Computed values

RPBE on r²SCAN+rVV10 geometries predicts that a shorted capacitor of polar (Pca21) Hf0.5Zr0.5O2 (111) between Ru(0001) electrodes (6 cation planes thick, ordered alloy, hcp Ru strained to fit the film, single domain, polarization counted from cubic fluorite, with Ga in place of all the outermost cations and 1/2 O removed for each outermost cation at its top interface, at the top electrode) (remark: the same calculation in r2SCAN+rVV10 missed its lab check; an interface reacted; includes any change in the interface's bonding) has an electron barrier change ΔΦ_n upon polarization switching (away from the electrode minus toward it) of -0.46 eV.